Crystal, Space group, Theory, Result
triclinic KHTeO3, P1, r²SCAN+rVV10, magnetic moment 0.00 Bohr magnetons per atom
rhombohedral Zr3O, R-3c, r²SCAN+rVV10, transport spin polarization (negative if minority spins dominate) 0.0 %; root mean square Fermi velocity 3.08 10⁵ m/s; lowest Drude plasma frequency in any crystal direction 1.75 eV; resistivity × mean free path (ρλ) 34.5 10⁻¹⁶ Ω m²; ρλ along the best axis 21.1 10⁻¹⁶ Ω m²; worst-axis ρλ product 50.8 10⁻¹⁶ Ω m²
cubic HfB12, Fm-3m, "r²SCAN, from the Fermi surface", ⟨ωp⟩ 6.79 eV
rhombohedral Nb2HTe4, R3m, PBE with spin-orbit coupling, PBE-calculated average band spin splitting at the Fermi energy 108 meV